Calculated properties

According to r²SCAN, intermetallic ScIr₄In₄ in R-3m has an energy relative to competing phases of 31 meV/atom and a DOS at the Fermi level of 0.34 per eV per atom.